- cubic SrSi2 (strontium disilicide) (P4332): the RPA on two polymorphs (on r2SCAN's orbitals) energy above the other polymorph in the random phase approximation 3 meV per atom